According to DFT-r2SCAN, YNb3(PO4)6 (space group R3) has an elastic constant (C15) of 1.3 GPa.

At the DFT-r2SCAN level, alpha-zirconium monosilicide (space group Pnma) shows an elastic constant (C44) of 83.5 GPa, an elastic constant (C55) of 101 GPa and an elastic constant (C66) of 145 GPa.

According to DFT-r2SCAN, La2YGe2 (space group P4/mbm) has an elastic constant (C11) of 117 GPa, an elastic constant (C12) of 34.4 GPa, an elastic constant (C13) of 39.2 GPa, an elastic constant (C33) of 106 GPa, an elastic constant (C44) of 34.4 GPa and an elastic constant (C66) of 46.2 GPa.

According to r²SCAN+rVV10, C9H7FO2S (space group P-1) has an elastic constant (C45) of 5.8 GPa, an elastic constant (C46) of -2.5 GPa and an elastic constant (C56) of -1.6 GPa.

At the DFT-r2SCAN level, scotlandite (lead sulfite) shows an elastic constant (C46) of 2.3 GPa.

According to r²SCAN+rVV10, PbTiO3 (space group C2/m) (remark: elastically unstable) has an elastic constant (C46) of 25.7 GPa.

According to DFT-r2SCAN, Sc2Mn2GeSiC (space group Cm) has an elastic constant (C44) of 96.3 GPa, an elastic constant (C55) of 78.1 GPa, an elastic constant (C66) of 66.1 GPa, an elastic constant (C15) of 13.8 GPa, an elastic constant (C25) of -0.2 GPa and an elastic constant (C35) of 0.9 GPa.

According to r²SCAN+rVV10, ordered Mg0.5Cd0.5Se (space group R3m) has an elastic constant (C11) of 78.4 GPa, an elastic constant (C12) of 41.7 GPa, an elastic constant (C13) of 36.6 GPa, an elastic constant (C33) of 82.2 GPa, an elastic constant (C44) of 13.5 GPa and an elastic constant (C14) of -6.9 GPa.

According to r²SCAN+U, BaMn3Fe3O11 (space group Cmcm) has an elastic constant (C11) of 358 GPa, an elastic constant (C12) of 138 GPa, an elastic constant (C13) of 99.9 GPa, an elastic constant (C22) of 333 GPa, an elastic constant (C23) of 121 GPa and an elastic constant (C33) of 232 GPa.

At the r²SCAN+rVV10 level, osmium tetrachloride (OsCl4) (space group Cmmm) (remark: elastically unstable) shows an elastic constant (C44) of 14.0 GPa, an elastic constant (C55) of 10.7 GPa and an elastic constant (C66) of -4.7 GPa.

At the DFT-r2SCAN level, Mg4Cu2Zn3 (space group C2/m) shows an elastic constant (C44) of 49.4 GPa, an elastic constant (C55) of 26.3 GPa, an elastic constant (C66) of 41.9 GPa, an elastic constant (C15) of -2.4 GPa, an elastic constant (C25) of -14.7 GPa and an elastic constant (C35) of -1.3 GPa.

According to DFT-r2SCAN, La3GaO6 (space group Cmc21) has an elastic constant (C11) of 193 GPa, an elastic constant (C12) of 75.0 GPa, an elastic constant (C13) of 89.7 GPa, an elastic constant (C22) of 191 GPa, an elastic constant (C23) of 91.1 GPa and an elastic constant (C33) of 230 GPa.

At the DFT-r2SCAN level, BaMg11Ag (space group C2/m) shows an elastic constant (C11) of 63.9 GPa, an elastic constant (C12) of 21.0 GPa, an elastic constant (C13) of 22.9 GPa, an elastic constant (C22) of 65.5 GPa, an elastic constant (C23) of 26.9 GPa and an elastic constant (C33) of 60.9 GPa.

According to r²SCAN+rVV10, Mg(ClO3)2·2H2O (space group P2_1/c) has an elastic constant (C11) of 34.4 GPa, an elastic constant (C12) of 15.8 GPa, an elastic constant (C13) of 13.9 GPa, an elastic constant (C22) of 37.2 GPa, an elastic constant (C23) of 25.0 GPa and an elastic constant (C33) of 64.1 GPa.

According to DFT-r2SCAN, RuPd4 (space group I4/m) has an elastic constant (C11) of 251 GPa, an elastic constant (C12) of 139 GPa, an elastic constant (C13) of 158 GPa, an elastic constant (C33) of 222 GPa, an elastic constant (C44) of 99.2 GPa and an elastic constant (C66) of 71.4 GPa.

According to DFT-r2SCAN, Ba2YIrO6 (space group Fm-3m) has an elastic constant (C11) of 298 GPa, an elastic constant (C12) of 79.8 GPa and an elastic constant (C44) of 61.3 GPa.

At the DFT-r2SCAN level, Y2Co3Al14 (space group P6_3/mmc) shows an elastic constant (C11) of 215 GPa, an elastic constant (C12) of 69.4 GPa, an elastic constant (C13) of 66.2 GPa, an elastic constant (C33) of 222 GPa and an elastic constant (C44) of 92.3 GPa.

At the DFT-r2SCAN level, ScZrCS (space group P6_3mc) shows an elastic constant (C11) of 299 GPa, an elastic constant (C12) of 79.9 GPa, an elastic constant (C13) of 78.0 GPa, an elastic constant (C33) of 304 GPa and an elastic constant (C44) of 116 GPa.

At the DFT-r2SCAN level, ZrMnGe (space group Pnma) shows an elastic constant (C11) of 232 GPa, an elastic constant (C12) of 90.7 GPa, an elastic constant (C13) of 47.4 GPa, an elastic constant (C22) of 211 GPa, an elastic constant (C23) of 77.3 GPa and an elastic constant (C33) of 216 GPa.

At the DFT-r2SCAN level, NiV2Se4 (space group C2/m) shows an elastic constant (C44) of 58.0 GPa, an elastic constant (C55) of 45.5 GPa, an elastic constant (C66) of 33.0 GPa, an elastic constant (C15) of -11.2 GPa, an elastic constant (C25) of 6.4 GPa and an elastic constant (C35) of 1.2 GPa.

According to DFT-r2SCAN, Nb2PdAl3 (space group P63/mmc) has an elastic constant (C11) of 307 GPa, an elastic constant (C12) of 78.1 GPa, an elastic constant (C13) of 107 GPa, an elastic constant (C33) of 323 GPa and an elastic constant (C44) of 106 GPa.

According to DFT-r2SCAN, Sc3Sn (space group P63/mmc) has an elastic constant (C11) of 126 GPa, an elastic constant (C12) of 58.4 GPa, an elastic constant (C13) of 34.7 GPa, an elastic constant (C33) of 142 GPa and an elastic constant (C44) of 45.4 GPa.

According to DFT-r2SCAN, Pt6AuZn5 (space group Immm) has an elastic constant (C11) of 261 GPa, an elastic constant (C12) of 173 GPa, an elastic constant (C13) of 170 GPa, an elastic constant (C22) of 233 GPa, an elastic constant (C23) of 173 GPa and an elastic constant (C33) of 259 GPa.

At the r²SCAN+U+rVV10 level, MgCr2F12 (space group P-1) shows an elastic constant (C45) of 3.4 GPa, an elastic constant (C46) of -1.3 GPa and an elastic constant (C56) of -5.4 GPa.